Simulation summary

scalar-relativistic r²SCAN predicts that an isolated pair of neutral Pd and Lu atoms (lowest electronic state found, positive if the Lu end is positive) has an electric dipole moment at an internuclear distance of 0.35 Å of 1.99 D, an electric dipole moment at an internuclear distance of 0.4 Å of 2.10 D, an electric dipole moment at an internuclear distance of 0.45 Å of -2.16 D, an electric dipole moment at an internuclear distance of 0.5 Å of 1.74 D, an electric dipole moment at an internuclear distance of 0.6 Å of 3.16 D and an electric dipole moment at an internuclear distance of 0.7 Å of 4.65 D.

scalar-relativistic r²SCAN predicts that an isolated pair of neutral Cd and Ta atoms (lowest electronic state found, positive if the Ta end is positive) has an electric dipole moment at an internuclear distance of 0.9 Å of 1.14 D, an electric dipole moment at an internuclear distance of 1 Å of 1.58 D, an electric dipole moment at an internuclear distance of 1.1 Å of 2.20 D, an electric dipole moment at an internuclear distance of 1.2 Å of 2.77 D, an electric dipole moment at an internuclear distance of 1.3 Å of 3.08 D and an electric dipole moment at an internuclear distance of 1.4 Å of 3.06 D.

PBE0-D3(BJ) predicts that gaseous SnI2 has a dipole moment of 2.48 D, a HOMO level of -7.24 eV, a calculated frontier orbital energy gap of 3.93 eV, a zero-point energy (ZPE) of 2.7 kJ mol⁻¹, a standard-state entropy at 298 K of 341 J/(mol K) and a strongest infrared absorption peak, harmonic wavenumber of 192 cm⁻¹.

PBE0-D3(BJ) predicts that gaseous NbF5 has an electric dipole moment of 0.01 D, a HOMO energy of -12.27 eV, a calculated HOMO-LUMO gap (E<sub>LUMO</sub> − E<sub>HOMO</sub>) of 8.92 eV, a zero-point energy (ZPE) of 29.9 kJ mol⁻¹ and a S<sub>m</sub>° (T = 298 K) of 344 J/(mol K).

PBE0-D3(BJ) gives gaseous Ti(NEt2)4 a dipole moment of 0.37 D, a HOMO level of -5.61 eV, a calculated frontier orbital energy gap of 5.08 eV, a zero-point energy (ZPE) of 1457.2 kJ mol⁻¹, a standard-state entropy at 298 K of 799 J/(mol K) and a strongest infrared absorption peak, harmonic wavenumber of 3122 cm⁻¹.

scalar-relativistic r²SCAN predicts that an isolated pair of neutral Ar and W atoms (lowest electronic state found, positive if the W end is positive) has an electric dipole moment at an internuclear distance of 2.2 Å of -3.44 D, an electric dipole moment at an internuclear distance of 2.4 Å of -2.75 D, an electric dipole moment at an internuclear distance of 2.6 Å of -2.09 D, an electric dipole moment at an internuclear distance of 2.8 Å of -1.53 D, an electric dipole moment at an internuclear distance of 3 Å of -1.08 D and an electric dipole moment at an internuclear distance of 3.25 Å of -0.67 D.

PBE0-D3(BJ) gives gaseous [InMe2(NH2)]2 a dipole moment of 0.20 D, a HOMO level of -6.90 eV, a calculated frontier orbital energy gap of 6.27 eV, a zero-point energy (ZPE) of 512.6 kJ mol⁻¹, a standard-state entropy at 298 K of 538 J/(mol K) and a strongest infrared absorption peak, harmonic wavenumber of 762 cm⁻¹.

PBE0-D3(BJ) gives gaseous BiF2 a dipole moment of 4.22 D, a HOMO level of -6.22 eV, a calculated frontier orbital energy gap of 3.12 eV, a zero-point energy (ZPE) of 7.9 kJ mol⁻¹, a standard-state entropy at 298 K of 296 J/(mol K) and a strongest infrared absorption peak, harmonic wavenumber of 562 cm⁻¹.

scalar-relativistic r²SCAN gives the isolated neutral Ge–Pb diatomic system (lowest electronic state found, positive if the Pb end is positive) an electric dipole moment at an internuclear distance of 2.4 Å of 1.09 D.

ωB97M-V without VV10//ωB97X-D3(BJ) predicts that gaseous SbPhCl2 (name: dichloro(phenyl)antimony) has a dipole moment of 3.35 D.

scalar-relativistic r²SCAN predicts that an isolated pair of neutral Co and Pt atoms (lowest electronic state found, positive if the Pt end is positive) has an electric dipole moment at an internuclear distance of 0.8 Å of 0.61 D, an electric dipole moment at an internuclear distance of 0.9 Å of 0.99 D, an electric dipole moment at an internuclear distance of 1 Å of 1.42 D, an electric dipole moment at an internuclear distance of 1.1 Å of 1.74 D, an electric dipole moment at an internuclear distance of 1.2 Å of 1.45 D and an electric dipole moment at an internuclear distance of 1.3 Å of 0.74 D.

ωB97M-V without VV10//ωB97X-D3(BJ) gives gaseous RhMe2 (name: dimethylrhodium) a dipole moment of 1.59 D.

ωB97M-V without VV10//ωB97X-D3(BJ) gives gaseous ReOF2 (name: difluorooxorhenium) a dipole moment of 0.24 D.

ωB97M-V without VV10//ωB97X-D3(BJ) gives gaseous InMe2(SiMe3) (name: dimethyl(trimethylsilyl)indium) a dipole moment of 0.77 D.

scalar-relativistic r²SCAN predicts that the isolated neutral Mn–Tl diatomic system (lowest electronic state found, positive if the Tl end is positive) has an electric dipole moment at an internuclear distance of 1.3 Å of -0.47 D, an electric dipole moment at an internuclear distance of 1.4 Å of -2.42 D, an electric dipole moment at an internuclear distance of 1.5 Å of -0.77 D, an electric dipole moment at an internuclear distance of 1.6 Å of -0.78 D, an electric dipole moment at an internuclear distance of 1.8 Å of -0.88 D and an electric dipole moment at an internuclear distance of 2 Å of -1.03 D.

ωB97M-V without VV10//ωB97X-D3(BJ) predicts that gaseous TaH2Cl (name: chlorodihydridotantalum) has a dipole moment of 0.25 D.

PBE0-D3(BJ) gives gaseous PtCp2 a dipole moment of 0.00 D, a HOMO level of -5.18 eV, a calculated frontier orbital energy gap of 3.50 eV, a zero-point energy (ZPE) of 438.2 kJ mol⁻¹, a standard-state entropy at 298 K of 408 J/(mol K) and a strongest infrared absorption peak, harmonic wavenumber of 730 cm⁻¹.

scalar-relativistic r²SCAN gives the isolated neutral Ne–Zn diatomic system (lowest electronic state found, positive if the Zn end is positive) an electric dipole moment at an internuclear distance of 0.45 Å of 2.24 D, an electric dipole moment at an internuclear distance of 0.5 Å of 2.68 D, an electric dipole moment at an internuclear distance of 0.6 Å of 1.75 D, an electric dipole moment at an internuclear distance of 0.7 Å of -2.18 D, an electric dipole moment at an internuclear distance of 0.8 Å of -3.61 D and an electric dipole moment at an internuclear distance of 0.9 Å of -4.02 D.

scalar-relativistic r²SCAN predicts that the isolated neutral B–Ga diatomic system (lowest electronic state found, positive if the Ga end is positive) has an electric dipole moment at an internuclear distance of 0.1 Å of -0.69 D, an electric dipole moment at an internuclear distance of 0.125 Å of -0.33 D, an electric dipole moment at an internuclear distance of 0.15 Å of -0.13 D, an electric dipole moment at an internuclear distance of 0.2 Å of -0.17 D, an electric dipole moment at an internuclear distance of 0.25 Å of -0.42 D and an electric dipole moment at an internuclear distance of 0.3 Å of -0.71 D.

ωB97M-V without VV10//ωB97X-D3(BJ) gives gaseous Zr(vinyl)4 (name: tetravinylzirconium) a dipole moment of 0.01 D.

ωB97M-V without VV10//ωB97X-D3(BJ) gives gaseous Ir(NH2)2 (name: diamidoiridium) a dipole moment of 1.23 D.

rev-vdW-DF2 gives gaseous In(Me)3 (from the crystal with space group R3) a dipole moment of 0.01 D and a mean In-C bond length of 2.184 Å.

scalar-relativistic r²SCAN predicts that the isolated neutral Sr–Rh diatomic system (lowest electronic state found, positive if the Rh end is positive) has an electric dipole moment at an internuclear distance of 1.3 Å of -4.17 D, an electric dipole moment at an internuclear distance of 1.4 Å of -4.58 D, an electric dipole moment at an internuclear distance of 1.5 Å of -4.78 D, an electric dipole moment at an internuclear distance of 1.6 Å of -4.73 D, an electric dipole moment at an internuclear distance of 1.8 Å of -4.23 D and an electric dipole moment at an internuclear distance of 2 Å of -3.77 D.

scalar-relativistic r²SCAN gives an isolated pair of neutral Rb and Ba atoms (lowest electronic state found, positive if the Ba end is positive) an electric dipole moment at an internuclear distance of 0.8 Å of 0.56 D, an electric dipole moment at an internuclear distance of 0.9 Å of 0.88 D, an electric dipole moment at an internuclear distance of 1 Å of 1.31 D, an electric dipole moment at an internuclear distance of 1.1 Å of 1.69 D, an electric dipole moment at an internuclear distance of 1.2 Å of 1.50 D and an electric dipole moment at an internuclear distance of 1.3 Å of 0.59 D.

PBE0-D3(BJ) predicts that gaseous Zr(NH2)2(NMe2)2 has a dipole moment of 0.37 D, a HOMO level of -5.96 eV, a calculated frontier orbital energy gap of 5.59 eV, a zero-point energy (ZPE) of 554.2 kJ mol⁻¹, a standard-state entropy at 298 K of 523 J/(mol K) and a strongest infrared absorption peak, harmonic wavenumber of 2964 cm⁻¹.

ωB97X-V predicts that gaseous RuH(C2H5)(CO)2 has a dipole moment of 3.07 D.

scalar-relativistic r²SCAN predicts that the isolated neutral Sb–I diatomic system (lowest electronic state found, positive if the I end is positive) has an electric dipole moment at an internuclear distance of 2.4 Å of -0.07 D.

ωB97M-V without VV10//ωB97X-D3(BJ) gives gaseous RhF2(NH2) (name: amidodifluororhodium) (remark: a ground state's spin is unsure) a dipole moment of 1.73 D.

scalar-relativistic r²SCAN predicts that the isolated neutral C–Pt diatomic system (lowest electronic state found, positive if the Pt end is positive) has an electric dipole moment at an internuclear distance of 1.1 Å of -1.00 D, an electric dipole moment at an internuclear distance of 1.2 Å of -0.33 D, an electric dipole moment at an internuclear distance of 1.3 Å of 0.21 D, an electric dipole moment at an internuclear distance of 1.4 Å of 0.62 D and an electric dipole moment at an internuclear distance of 1.5 Å of 0.91 D.

scalar-relativistic r²SCAN gives an isolated pair of neutral B and Hg atoms (lowest electronic state found, positive if the Hg end is positive) an electric dipole moment at an internuclear distance of 0.2 Å of -0.22 D, an electric dipole moment at an internuclear distance of 0.25 Å of -0.50 D, an electric dipole moment at an internuclear distance of 0.3 Å of -0.77 D, an electric dipole moment at an internuclear distance of 0.35 Å of -0.71 D, an electric dipole moment at an internuclear distance of 0.4 Å of -0.53 D and an electric dipole moment at an internuclear distance of 0.45 Å of -0.43 D.

ωB97X-D3(BJ) gives gaseous RuO(C2H5)Cp(CO) a dipole moment of 3.42 D.

scalar-relativistic r²SCAN gives the isolated neutral Mo–Ir diatomic system (lowest electronic state found, positive if the Ir end is positive) an electric dipole moment at an internuclear distance of 1.4 Å of -0.47 D, an electric dipole moment at an internuclear distance of 1.5 Å of -0.48 D, an electric dipole moment at an internuclear distance of 1.6 Å of -0.56 D, an electric dipole moment at an internuclear distance of 1.8 Å of -1.05 D and an electric dipole moment at an internuclear distance of 2 Å of -1.92 D.